{"formula": "BaZrPbO5", "sg": "C2/c", "case": "+1% biaxial strain in the (100) plane, other dimensions held", "xc": "HSE06 hybrid DFT", "calculated smallest direct gap [eV]": 2.675, "energy relative to the unstrained cell [meV/atom]": 2.109, "mean in-plane stress, positive in tension [GPa]": 2.296}
{"formula": "dehydroxylated pyrophyllite (Al2Si4O11)", "xc": "r2SCANh", "calculated smallest direct gap [eV]": 5.872}